DFT results

DFT-LDA gives monoclinic PdPtTe₂Se₂ (Pm, No. 6) a DOS within ~0.4 eV of EF of 0.393 states/eV per atom.
GGA-PBE predicts that tetragonal MnCo₂Fe (P4/mmm, No. 123) has a DOS within ~0.4 eV of EF of 1.542 states/eV per atom, a spin polarization ratio near the Fermi energy of 27.81 % and a largest on-site spin moment of 1.621 Bohr magnetons.
LAK gives orthorhombic ZnBiHf (Pmmn, No. 59) ((2+2) SL) a DOS within ~0.4 eV of EF of 0.449 states/eV per atom.
r²SCAN predicts that WGe2 (I4/mmm) has a DOS within ~0.4 eV of EF of 0.238 states/eV per atom.
DFT-LDA predicts that trigonal MoTiSiGe (P3m1, No. 156) ((3+3) SL) has a DOS within ~0.4 eV of EF of 0.635 states/eV per atom.
GGA-PBEsol gives orthorhombic VHfSiGe (Pmm2, No. 25) a DOS within ~0.4 eV of EF of 0.782 states/eV per atom.
GGA-PBEsol predicts that BaNi2As2 (C2/m) has a DOS within ~0.4 eV of EF of 0.693 states/eV per atom.
WC gives TiNbCu2Al4 (P-4m2) a DOS within ~0.4 eV of EF of 0.766 states/eV per atom.
revPBE gives orthorhombic Ni₃Pt₃CoMn (Pmm2, No. 25) ((1+1) SL) a DOS within ~0.4 eV of EF of 1.100 states/eV per atom, a spin polarization ratio near the Fermi energy of -39.64 % and a largest on-site spin moment of 3.622 Bohr magnetons.
GGA-PBE gives hexagonal ZrHfC₂ (P-6m2, No. 187) a DOS within ~0.4 eV of EF of 0.171 states/eV per atom.
r2SCAN+SOC gives tetragonal Mg₃Sb₂As₂P₂ (P-42m, No. 111) ((2+2) SL) a DOS within ~0.4 eV of EF of 0.236 states/eV per atom.
DFT-LDA predicts that rhombohedral GaTlSeTe (R3m, No. 160) has a DOS within ~0.4 eV of EF of 0.170 states/eV per atom.
WC gives rocksalt hafnium mononitride (Fm-3m, No. 225) a DOS within ~0.4 eV of EF of 0.288 states/eV per atom.
GGA-PBEsol gives trigonal Al₂Li₂P₂IBr (P3m1, No. 156) ((1+1) SL) a DOS within ~0.4 eV of EF of 0.303 states/eV per atom.
GGA-PBE gives tetragonal Cd₂TeSe (P4/mmm, No. 123) ((1+1) SL) (remark: doubtful) a DOS within ~0.4 eV of EF of 0.281 states/eV per atom.
DFT-LDA predicts that cubic NiPtSi (F-43m, No. 216) has a DOS within ~0.4 eV of EF of 0.447 states/eV per atom.